Calculated properties

formula; space group; case; method; work function [eV]
MnCuAl2; I4/mmm; (213) surface; DFT-r2SCAN; 4.4
Mn₂Ni(102) surface; I4/mmm, no. 139; -; DFT-r2SCAN; 4.0
Ni₂PtGa(221) surface; P4/mmm, no. 123; -; DFT-r2SCAN; 4.7
KAu₂Zn₂(116) surface; I4/mmm, no. 139; -; r2SCAN+rVV10; 3.4